Within a constant relaxation time in r2SCAN with spin-orbit coupling, KAsSeS (space group Cm) (temperature: 300, doping: 20) is found to have a S (n-type, 10²⁰ cm⁻³, 300 K, constant τ) of -74 μV K⁻¹ and a S (p-type, 10²⁰ cm⁻³, 300 K, constant τ) of 107 μV K⁻¹. Within r2SCAN+D4, cubic lithium iodide is found to have a density of 4.14 g/cm^3. As measured, it has a density of 4.08 g/cm³ (cubic). Within r2SCAN+rVV10, Cu2MgO4 (space group C2/m) is found to have an average volume per atom of 10.0 Å^3/atom. RaSrI4 (space group P2_1) was studied in HSEsol, where its calculated band gap Eg equals 4.64 eV. Within PBE, BaEr2O4 (space group Fd-3m) is found to have a density of 7.29 g/cm^3 and a ΔE vs. competing phases of 8 meV/atom. Cs2KTl2F5 (space group P4_2/m) was studied in r2SCAN, where its magnetization M equals 0.00 μB/atom. Within r2SCAN, CsZn4As3 (space group P4/mmm) is found to have a formation enthalpy of -0.41 eV/atom. Within PBE, RbYbI3 (space group Pnma) is found to have a magnetization M of 0.00 μB/atom.